Computed values

[PET-MAD-S 1.6+D3(BJ) (machine-learned potential)] Cu2AlInSeSTe2 (#1): B0 = 60 GPa
[MACE-MPA-0 (machine-learned potential)] Tl2Li3I5 (#12): B0 = 12 GPa
[PET-MAD-S 1.6+D3(BJ) (machine-learned potential)] CsAsTe2 (R3m): B0 = 31 GPa
[SevenNet-0+D3(BJ) (machine-learned potential)] Sc4S3O4 (Amm2): B0 = 105 GPa
[DFT (PBEsol)] KGeH3 (#11): B0 = 13 GPa
[DFT (PBEsol)] Ca3Al2GaSi2TaO14 (#5): B0 = 109 GPa
[PET-OMat-S (machine-learned potential)] Ga2Al2BP5 (#160): B0 = 87 GPa
[DFT (PBEsol)] ordered Ba0.25Sr0.75Si2 (#155): B0 = 62 GPa
[PET-MAD-S 1.6 (machine-learned potential)] Al2NP (Pmn21): B0 = 127 GPa
[DFT (PBEsol)] SrMgSeTe (R3m): B0 = 47 GPa
[MACE-MPA-0 (machine-learned potential)] InGaY4P6 (#8) (remark: doubtful: the cell is unstable against strain in DFT): B0 = 60 GPa
[DFT (PBEsol)] ordered GaP0.8As0.2 (#119): B0 = 82 GPa
[MACE-MPA-0 (machine-learned potential)] InGa5P3Sb3 (#156): B0 = 51 GPa
[r2SCAN meta-GGA] Sr3Ca2ZnN3Cl3 (#8): B0 = 57 GPa
[MACE-MPA-0 (machine-learned potential)] La2Co4ZnGe3 (P-4m2): B0 = 104 GPa
[DFT (PBEsol)] Pt2Te2SeS (Pm) (remark: doubtful: it relaxed to a cell whose proportions differ from the given one's by over 8%): B0 = 70 GPa
[PET-OMat-S (machine-learned potential)] GaAlAsSb (#160): B0 = 52 GPa
[DFT (PBEsol)] MgInAlTe4 (#82): B0 = 27 GPa
[PET-OMAD-S (machine-learned potential)] ordered Mg0.5Hg0.5S (#160): B0 = 57 GPa
[PET-OMAD-S (machine-learned potential)] LiCNS (#160): B0 = 16 GPa
[DFT (PBEsol)] BaFe2P2 (I4/mmm): B0 = 99 GPa
[DFT (PBEsol)] AuInTeSe (#1): B0 = 25 GPa
[PET-OMAD-S (machine-learned potential)] Cu3TaS2Te2 (#35): B0 = 38 GPa
[HSE06 hybrid DFT] YScCTe (#187): B0 = 100 GPa